Compound; Space group; Theory; ΔHf [eV per atom]
Tl2Ca2SnS4; P-3m1; r2SCAN+rVV10; -1.31
Ni3V2S6; C2/m; r2SCAN; -0.80
IrVO4; Cmcm; r2SCAN+U; -1.69
NiRhF4; C2/m; r2SCAN+U; -1.82